Calculated properties

Ti7B4C5 (space group R-3m, rhombohedral), H in an interstitial position (H_i) / DFT-r2SCAN / change of the cell's net moment with one H atom added: 0.00 μB
InAl3O6 (space group R3, rhombohedral), H in an interstitial position (H_i) / SCAN / change of the cell's net moment with one H atom added: 0.69 μB
spinel GeSi2N4, H in an interstitial position (H_i) / DFT-r2SCAN / change of the cell's net moment with one H atom added: 1 μB
V2WC3 (space group Immm), interstitial H / DFT-r2SCAN / change of the cell's net moment with one H atom added: 0.00 μB
HfZr2CN2 (space group Immm, orthorhombic), H in an interstitial position (H_i) / DFT-r2SCAN / change of the cell's net moment with one H atom added: 0.00 μB
Pt5Ge2 (space group C2/c), interstitial H / DFT-r2SCAN / change of the cell's net moment with one H atom added: 0.00 μB
ScTiC2 (space group I4_1/amd, tetragonal), H in an interstitial position (H_i) / DFT-r2SCAN / change of the cell's net moment with one H atom added: 0.00 μB
Mg2SnSiN4 (space group I-42m, tetragonal), H in an interstitial position (H_i) / DFT-r2SCAN / change of the cell's net moment with one H atom added: 0.00 μB
Ba8Pd15B (space group R3m, rhombohedral), H in an interstitial position (H_i) / DFT-r2SCAN / change of the cell's net moment with one H atom added: 0.00 μB
Tb6YTe8 (space group Fm-3m, cubic), H in an interstitial position (H_i) / r²SCAN+rVV10 (remark: 4f moments left out) / change of the cell's net moment with one H atom added: 0.00 μB
TbBiTe (space group P4/nmm), interstitial H / r²SCAN+rVV10 (remark: 4f moments left out) / change of the cell's net moment with one H atom added: 0.00 μB